Task: estimate the ωB97M-V/C-PCM//B3LYP-D4 result for H2O2 oxidation of the Si–H bond of the Si model cluster SiH(SiH3)2–H in water (6 extra explicit H2O, [etchant] = 1 M, multistep oxidation pathway) (remark: this method missed its lab check).
Answer: Gibbs energy of the reactant complex relative to the separated reactants (25 °C) 36.8 kJ/mol, Gibbs energy of the first transition state relative to the separated reactants (Si-O forms, 25 °C) 115.4 kJ/mol, Gibbs energy of the intermediate relative to the separated reactants (adduct, 25 °C) 101.1 kJ/mol, Gibbs energy of the second transition state relative to the separated reactants (H-O forms, Si-H breaks, O-O breaks and H transfer, 25 °C) 151.1 kJ/mol and Gibbs energy of the product complex relative to the separated reactants (25 °C) -380.0 kJ/mol